First-principles data

When a shorted metal-ferroelectric-metal structure of Pca2_1 Hf0.5Zr0.5O2(001) with Ti-terminated TiN(111) as top and bottom electrodes (8 cation planes thick, ordered alloy, rock-salt TiN strained to fit the film, abrupt single-domain model, polarization counted from cubic fluorite, polarized from bottom to top, with one O vacancy in the outermost layer at the bottom interface, one per 79 Å², neutral cell) is calculated with LDA on r2SCAN+rVV10 geometries (remark: not checked against measurements; the film became distorted at an interface), the ΔE_vac (ref. O2, 0 K, uncorrected) is 6.03 eV.